First-principles data

Crystal	Symmetry	Theory	Calculated E$_g$^dir [eV]
cubic caesium germanium bromide	No. 221	LDA (VWN)	0.362